Simulation summary

formula	system	theory	remark	result
clean TiN(100) surface	reaction Ru(tmm)(CO)3 → Ru(tmm)(CO)2* + CO* (Ru(tmm)(CO)3 = tricarbonyl(trimethylenemethane)ruthenium) at a full inhibitor layer of hexanethiol (bound by HexSH → C6H13S* + ½ H2; 5.6 per nm²), supercell area of 1.78 nm²	optB88-vdW//r²SCAN+rVV10	not checked against measurements; from a constrained structure, not a true saddle; its electronic state is in doubt; other bonds change too	activation energy from the adsorbed state 7.31 eV
Si0.5Ge0.5(100)-2×1 with one F saturating the dangling bond of each dimer atom	etch step (*GeF)(*Si)2SiF + HF(g) → (*GeF)(*Si)SiF2 + *SiH (HF breaking the Si-Si back bond), Si site, nearest neighbors before the step: F 1.60 Å, Si 2.35 Å, Si 2.36 Å, Ge 2.47 Å, bond broken: 2.36 Å, cell area: 1.22 nm²	r²SCAN+rVV10	this method missed its lab check on barriers; one random arrangement of the alloy	activation barrier relative to the adsorbed reactants 1.64 eV; ΔETS vs. isolated reactants 1.05 eV; backward barrier 1.99 eV